Task: estimate the rVV10 result for hafnium niobium selenide (HfNbSe4) (P-3m1, no. 164).
Answer: lowest optical phonon at the zone centre (negative if imaginary) 17.02 cm⁻¹

Q: What does PET-MAD-S 1.6+D3(BJ) (machine-learned potential) give for LuHBrI (P-3m1, no. 164)?
A: The lowest optical phonon at the zone centre (negative if imaginary) is 17.48 cm⁻¹.

Q: What does PET-OMat-S (machine-learned potential) give for zirconium titanium sulfide (ZrTi2S) (Cmcm, no. 63)?
A: The lowest optical phonon at the zone centre (negative if imaginary) is 121.6 cm⁻¹.

Task: estimate the MACE-MPA-0 (machine-learned potential) result for barium tantalum oxide (Ba3TaO6) (C2/m, no. 12).
Answer: lowest optical phonon at the zone centre (negative if imaginary) -58.30 cm⁻¹

Q: What does GGA-PBEsol give for Mn5Au intermetallic (P-62m, no. 189)?
A: The lowest optical phonon at the zone centre (negative if imaginary) is 137.2 cm⁻¹.

Q: What does PET-OMat-S+D3(BJ) (machine-learned potential) give for half-Heusler TiNiPb?
A: The lowest optical phonon at the zone centre (negative if imaginary) is 197.7 cm⁻¹.

Task: estimate the HSE03 result for Y2W intermetallic (I4/mmm, no. 139) (at 4 GPa).
Answer: lowest optical phonon at the zone centre (negative if imaginary) 108.8 cm⁻¹

Q: What does GGA-PBEsol give for RbAlS2 (P42/m)?
A: The lowest optical phonon at the zone centre (negative if imaginary) is 32.93 cm⁻¹, the onset of strong absorption (10 per μm) is 4.378 eV, the reflectance at 589 nm is 9.580 %, the refractive index at 589 nm is 1.897, the extinction coefficient at 589 nm is 0.000 and the refractive index at 193 nm is 2.300.

Task: estimate the GFN1-xTB (tight binding) result for ZnCu7 intermetallic (Fm-3m, no. 225).
Answer: lowest optical phonon at the zone centre (negative if imaginary) 38.84 cm⁻¹

Q: What does r2SCAN meta-GGA give for Fe9Co2Pt intermetallic (P4/mmm, no. 123)?
A: The lowest optical phonon at the zone centre (negative if imaginary) is 118.4 cm⁻¹.

Q: What does PET-OMat-S (machine-learned potential) give for Cs2CdAsH (P21/m, no. 11)?
A: The lowest optical phonon at the zone centre (negative if imaginary) is 29.86 cm⁻¹.

Task: estimate the PET-OMat-S (machine-learned potential) result for RuCuAl2 intermetallic (P4/mmm, no. 123).
Answer: lowest optical phonon at the zone centre (negative if imaginary) 141.0 cm⁻¹